With r2SCAN+U, we obtain for monoclinic Tb2Cu(SO4)2(OH)4 [P21/c] a field gradient Vzz (Cu) of -9.87 ×10²¹ V/m², a field gradient's asymmetry (Cu) of 0.11, a quadrupole coupling size (Cu) of 52.5 MHz, a highest NQR line (Cu) of 26.3 MHz, a field gradient Vzz (S) of -2.56 ×10²¹ V/m² and a field gradient's asymmetry (S) of 0.73.
With DFT (r2SCAN), we obtain for tetragonal Sr2Rh4Sn3As [P-4m2] an elastic constant (C11) of 145 GPa, an elastic constant (C12) of 75.1 GPa, an elastic constant (C13) of 86.3 GPa, an elastic constant (C33) of 136 GPa, an elastic constant (C44) of 33.7 GPa and an elastic constant (C66) of 28.8 GPa.
With DFT (r2SCAN), we obtain for tetragonal SrScAu2 [P4/mmm] a unscreened plasma energy of free electrons of 4.78 eV, a least unscreened plasma energy over polarisations of 3.93 eV, a lowest plasmon of 11.44 eV, a plasmonic quality −ε1/ε2 at 633 nm of 0.27, a sunlight absorbed by an opaque piece of 42 % and a daylight through a 10 nm film of 47 %.
With DFT (r2SCAN), we obtain for VFeCoGe [F-43m] an interband ε2 (0.5 eV) of 6.9, an interband ε2 (0.75 eV) of 29, an interband ε2 (1 eV) of 19, an interband ε2 (1.25 eV) of 13, an interband ε2 (1.5 eV) of 22 and an interband ε2 (2 eV) of 49.